Calculated properties

| Compound | Symmetry | System | Functional | Remark | Vertical transition energy for radiative hole capture, initial charge state +1 [eV] | Franck-Condon photoionization energy for hole release from charge +2 [eV] |
|---|---|---|---|---|---|---|
| HfZrO4 | Pc | W on Hf's site next to interstitial H, net spin 1 μB at charge +2 and 2 μB at charge +1, in a metastable form at charge +1 | DD-r²SCAN | the pair isn't bound at some charges; the host also self-traps holes; such values missed their lab check | 2.58 | 4.52 |